DFT results

vdW-DF2 gives the (010) surface of Ag2PbBr4 (C2/m) (11.2 Å film) an EA of 4.32 eV.

r2SCAN+SOC gives the (11-20) face of hexagonal BaZnSn (P6₃/mmc, #194) (4.6 Å film) an EA of 2.58 eV.

DFT-r2SCAN predicts that a film with its surfaces parallel to the (100) planes of BeTl₂SiTe₄ (about 8 Å thick (on the ordered crystal's own axes), with S for the outermost Te) has an EA of 4.92 eV.

HSE06+D3(BJ) gives a sheet of Te2Se (R3m) (2 layers) (remark: doubtful) an EA of 5.29 eV.

DFT (LDA) predicts that the (100) surface of NaLiZnO2 (C2/m) (5.3 Å film) has an EA of 2.26 eV.

DFT-HSE06 gives the (010) face of triclinic CuPbAsO₄ (P-1, #2) (11.4 Å film) an EA of 3.07 eV.

r2SCAN+D3(BJ)-ATM+SOC gives a sheet of HfPt4S4Se6 (Cm) (1 layer) an EA of 4.72 eV.

HISS gives the (110) face of cubic Ra₂PbTeO₆ (Fm-3m, #225) (9.2 Å film) an EA of 3.27 eV.

DFT-r2SCAN predicts that the (110) face of cubic NaTl₂AlF₆ (Fm-3m, #225) (5.9 Å film) has an EA of 2.41 eV.

EV93 predicts that a sheet of In2SeS has an EA of 3.82 eV.

DFT-r2SCAN gives the (10-10) face of trigonal KScSe₂ (P-3m1, #164) (13.6 Å film) an EA of 3.22 eV.

rMS-RPBEl gives the (110) face of tetragonal In₂PSb (I-42d, #122) (4.4 Å film) an EA of 3.40 eV.